the gas-phase dissociation Cr(CO)4(N2)⁻ → Cr(CO)3(N2)⁻ + CO
functional: ωB97M-V//ωB97X-D3(BJ)
remark: not checked against measurements; the double hybrid and the other functionals disagree
dissociation energy at 0 K: 1.80 eV

gas-phase dissociation LaCl2(OEt)⁻ → LaCl2 + OEt⁻
functional: ωB97M-V//ωB97X-D3(BJ)
remark: not checked against measurements
dissociation energy at 0 K: 4.39 eV

Mn(CO)4⁺ formation via neutral loss of CF3 from Mn(CF3)(CO)4⁺ in the gas phase
functional: ωB97M-V//ωB97X-D3(BJ)
remark: not checked against measurements; far from the other functionals; a ground state's spin is unsure
dissociation energy at 0 K: 1.23 eV

gas-phase dissociation GeCl3(hfac)⁻ → GeCl3 + hfac⁻, hfac: hexafluoroacetylacetonato
functional: ωB97M-V//ωB97X-D3(BJ)
remark: not checked against measurements
dissociation energy at 0 K: 1.76 eV

gas-phase dissociation Ti(GeH3)(NMe2)3⁻ → Ti(GeH3)(NMe2)2 + NMe2⁻
functional: ωB97M-V//ωB97X-D3(BJ)
remark: not checked against measurements
dissociation energy at 0 K: 4.00 eV

breakup of the free V(NCO)4⁻ ion into separated V(NCO)3 and NCO⁻ fragments
functional: ωB97M-V//ωB97X-D3(BJ)
remark: not checked against measurements; far from the other functionals; a structure keeps a stray imaginary mode
dissociation energy at 0 K: 3.95 eV

the gas-phase dissociation Co(NH2)(iPr-amd)⁻ → Co(iPr-amd)⁻ + NH2, iPr-amd: N,N'-diisopropylacetamidinato
functional: ωB97M-V//ωB97X-D3(BJ)
remark: not checked against measurements; a ground state's spin is unsure
dissociation energy at 0 K: 3.69 eV

gas-phase dissociation Co(CO)2(NO)(thf)⁻ (in loosely held pieces) → Co(CO)(NO)(thf)⁻ (as loosely held pieces) + CO, thf: tetrahydrofuran
functional: ωB97M-V//ωB97X-D3(BJ)
remark: not checked against measurements; spin-contaminated
dissociation energy at 0 K: 1.28 eV

gas-phase dissociation Sc(NH2)(NEtMe)2⁺ (rearranged) → Sc(NH2)(NEtMe) + NEtMe⁺ (rearranged)
functional: ωB97M-V//ωB97X-D3(BJ)
remark: not checked against measurements
dissociation energy at 0 K: 2.06 eV

PCl2⁺ formation via neutral loss of NiPr2 from PCl2(NiPr2)⁺ in the gas phase
functional: ωB97M-V//ωB97X-D3(BJ)
remark: not checked against measurements; the ion is at best metastable
dissociation energy at 0 K: 3.23 eV

the gas-phase dissociation SbMe2(OiPr)⁻ → SbMe(OiPr)⁻ + CH3
functional: ωB97M-V//ωB97X-D3(BJ)
remark: not checked against measurements; the ion is at best metastable
dissociation energy at 0 K: 1.26 eV

gas-phase dissociation BCl2(hmds)⁺ → BCl(hmds) + Cl⁺, hmds: bis(trimethylsilyl)amido
functional: ωB97M-V//ωB97X-D3(BJ)
remark: not checked against measurements
dissociation energy at 0 K: 9.51 eV

gas-phase dissociation LaCp2Br⁺ → LaCpBr⁺ + Cp
functional: ωB97M-V//ωB97X-D3(BJ)
remark: not checked against measurements
dissociation energy at 0 K: 1.56 eV

the gas-phase dissociation CrO2(OH)(OiPr)⁻ → CrO2(OH) + OiPr⁻
functional: ωB97M-V//ωB97X-D3(BJ)
remark: not checked against measurements; the double hybrid and the other functionals disagree
dissociation energy at 0 K: 4.08 eV

the gas-phase dissociation SiMe2(SMe)⁺ → SiMe2 + SMe⁺ (rearranged)
functional: ωB97M-V//ωB97X-D3(BJ)
remark: not checked against measurements
dissociation energy at 0 K: 4.51 eV

the gas-phase dissociation LaCl3(thf)⁻ → LaCl2(thf) + Cl⁻, thf: tetrahydrofuran
functional: ωB97M-V//ωB97X-D3(BJ)
remark: not checked against measurements
dissociation energy at 0 K: 2.58 eV

gas-phase dissociation P(NH2)(NHtBu)2⁺ → P(NH2)(NHtBu)⁺ + NHtBu
functional: ωB97M-V//ωB97X-D3(BJ)
remark: not checked against measurements
dissociation energy at 0 K: 1.89 eV

gas-phase dissociation CoCp(PF3)⁺ → CoCp⁺ + PF3
functional: ωB97M-V//ωB97X-D3(BJ)
remark: not checked against measurements; a ground state's spin is unsure
dissociation energy at 0 K: 1.20 eV

gas-phase dissociation Mg(OH)(acac)⁺ → Mg(OH) + acac⁺ (rearranged), acac: acetylacetonato
functional: ωB97M-V//ωB97X-D3(BJ)
remark: not checked against measurements
dissociation energy at 0 K: 4.98 eV

gas-phase dissociation Ti(SiMe3)(OMe)3⁻ → Ti(SiMe3)(OMe)2 + OCH3⁻
functional: ωB97M-V//ωB97X-D3(BJ)
remark: not checked against measurements
dissociation energy at 0 K: 3.60 eV

the gas-phase dissociation Ta(NMe2)4⁺ → Ta(NMe2)3 + NMe2⁺ (rearranged)
functional: ωB97M-V//ωB97X-D3(BJ)
remark: not checked against measurements
dissociation energy at 0 K: 4.96 eV

the gas-phase dissociation Ti(OMe)4(NHMe2)⁺ (in loosely held pieces) → Ti(OMe)3(NHMe2)⁺ + OCH3
functional: ωB97M-V//ωB97X-D3(BJ)
remark: not checked against measurements; DFT may falsely share the charge between the ion's pieces
dissociation energy at 0 K: 1.10 eV

the gas-phase dissociation LaEt2(OH)⁻ → LaEt(OH) + C2H5⁻
functional: ωB97M-V//ωB97X-D3(BJ)
remark: not checked against measurements
dissociation energy at 0 K: 3.08 eV

gas-phase dissociation Mg(NHMe)(NEtMe)⁻ → Mg(NHMe)⁻ + NEtMe
functional: ωB97M-V//ωB97X-D3(BJ)
remark: not checked against measurements
dissociation energy at 0 K: 2.04 eV

the gas-phase dissociation Ti(NMe2)3(SMe)⁻ → Ti(NMe2)3 + SMe⁻
functional: ωB97M-V//ωB97X-D3(BJ)
remark: not checked against measurements
dissociation energy at 0 K: 2.35 eV

gas-phase dissociation MnEt(CO)4⁺ → MnEt(CO)3⁺ (rearranged) + CO
functional: ωB97M-V//ωB97X-D3(BJ)
remark: not checked against measurements; far from the other functionals; the double hybrid and the other functionals disagree; a ground state's spin is unsure
dissociation energy at 0 K: 0.75 eV

gas-phase dissociation MoCl4(thf)2⁻ → MoCl4(thf)⁻ + THF, thf: tetrahydrofuran
functional: ωB97M-V//ωB97X-D3(BJ)
remark: not checked against measurements
dissociation energy at 0 K: 1.02 eV

gas-phase dissociation Mg(EtCp)(NH2)⁻ → Mg(NH2)⁻ + EtCp
functional: ωB97M-V//ωB97X-D3(BJ)
remark: not checked against measurements; the ion is at best metastable
dissociation energy at 0 K: 2.34 eV

gas-phase dissociation SbH(tBu)2⁺ → Sb(tBu)2 + H⁺
functional: ωB97M-V//ωB97X-D3(BJ)
remark: not checked against measurements
dissociation energy at 0 K: 8.76 eV

gas-phase dissociation V(NtBu)H3⁺ (rearranged) → VH3⁺ (rearranged) + NtBu
functional: ωB97M-V//ωB97X-D3(BJ)
remark: not checked against measurements; unsure, as CCSD(T) disagrees; spin-contaminated; lacks the spin-orbit correction
dissociation energy at 0 K: 4.55 eV

gas-phase dissociation GaCl2(hfac)⁺ → GaCl(hfac) + Cl⁺, hfac: hexafluoroacetylacetonato
functional: ωB97M-V//ωB97X-D3(BJ)
remark: not checked against measurements
dissociation energy at 0 K: 7.26 eV

gas-phase dissociation Si(OMe)3(Me-amd)⁻ → Si(OMe)3⁻ + Me-amd, Me-amd: N,N'-dimethylacetamidinato
functional: ωB97M-V//ωB97X-D3(BJ)
remark: not checked against measurements; the ion is at best metastable; a dipole-bound anion wouldn't show in this basis
dissociation energy at 0 K: 2.39 eV